{"compound": "amorphous indium tin zinc oxide (In:Sn:Zn = 3:1:2 in atomic ratio) with interstitial hydrogen", "system": "145-atom sample no. 5, Fermi level at the conduction band minimum, against ½H2", "method": "HSE06 (relaxed in HSE06)", "remark": "a learned potential made the glass; not checked against measurements", "E_form (q = +1, most stable site) [eV]": -1.47, "minimum E_form over sites (q = -1, non-hydride structures omitted at q = -1) [eV]": 1.15}
{"compound": "zinc-blende gallium arsenide", "space_group": "F4̄3m", "system": "complex formed by a missing As atom and a substitutional Cu impurity at the Ga site, charge +1, atom: Ga with 3 As at 2.39 to 2.40 Å, 3.0 Å from the defect", "method": "r²SCAN ΔSCF", "remark": "such values missed their lab check, which had only other elements; one k-point can split like atoms by about 0.3 eV; less sure, as charge may have moved towards the hole", "Ga 2p binding energy shift with respect to the pristine bulk [eV]": 0.80, "final-state relaxation contribution to the Ga 2p BE shift from the perfect-lattice value [eV]": -0.07}
{"compound": "Si–Ge bond cleavage in SiH₂(OH)-GeH₃ (SiGe cluster model) by HF₂⁻ and NH₄⁺ in aqueous solution", "system": "3 further explicit waters, etchant at 1 mol/L, its parts already together, associative path", "method": "ωB97M-V/C-PCM//B3LYP-D4", "remark": "this method missed its lab check; the change with temperature is unreliable; ωB97M-V's barriers for Ge and SiGe are far above those from measured etch rates", "log10 of the Eyring rate constant per bond (s⁻¹) at 80 °C and 1 M preassociated etchant": 1.7}
{"compound": "Ru_i in amorphous Ge₂As₃Se₅", "system": "charge -1, Fermi level at mid-gap, mean over cells' lowest sites", "method": "r²SCAN", "remark": "not checked against measurements; a learned potential made the glass; the guest binds to a flaw of the glass in some cells; the glass settled further in some cells", "solution energy relative to bulk Ru [eV]": 0.25, "E_sol vs. isolated Ru atom [eV]": -6.02}
{"compound": "bare Ru(101̄0) following nitrogen adsorption, 13.1 × 10¹⁴ cm⁻² N added", "system": "0.92 nm² cell", "method": "r²SCAN+rVV10", "remark": "a rebuilt layer, which a real surface needn't reach; from a provisional projection; r2SCAN+rVV10's magnetism here may be an artefact", "baseline mean ICOHP per surviving Ru–Ru back bond, prior to modification, surface Ru that goes on to bond 3 added N [eV]": -1.63, "post-modification mean ICOHP of surviving Ru-Ru back bonds at surface Ru bonded to 3 added N [eV]": -0.90}
{"compound": "NH₂/NH-terminated β-Si₃N₄(0001) (6.0 and 6.0 nm⁻², respectively)", "system": "reaction N-H* + Al(OiPr)3 → N-Al(OiPr)2* + iPrOH (first ligand exchange), 1.50 nm² cell", "method": "HSE06-D3(BJ)//r²SCAN+rVV10 with a ωB97M-V cluster correction", "remark": "r2SCAN+rVV10 missed its lab check on barriers", "forward barrier from the adsorbed state [eV]": 1.27, "saddle-point energy relative to the reactant asymptote [eV]": -1.12, "reverse barrier from the adsorbed products [eV]": 0.54}
{"compound": "hafnon (hafnium silicate)", "system": "complex formed by a substitutional Y impurity at the Hf site and a substitutional N impurity at the O site, charge 0, Cs symmetry, local vibrational mode: the only one, mainly a stretch of Si-N, in a phonon gap", "method": "PBEsol at r²SCAN's lattice", "remark": "its lab check passed, but had no case like this", "harmonic vibrational wavenumber [1/cm]": 862}
{"compound": "Ta-doped Zn₂SnO₄ (P₄₁₂₂), 25% Ta_Sn, 3.1×10²¹ cm⁻³", "system": "periodic array of neutral dopants, at the undoped r2SCAN lattice, no spin-orbit coupling", "method": "HSE06 on r²SCAN geometries", "remark": "not checked against measurements", "VBM energy of the doped crystal relative to the pristine VBM, after alignment at the host cores [eV]": -0.123, "Bloch character retained by the valence band edge [%]": 95, "Ta character of the VBM [%]": 0.4, "change in CBM energy due to doping, with the host atom cores as reference [eV]": -0.085, "CBM spectral weight [%]": 94, "Ta character of the CBM [%]": 1.7}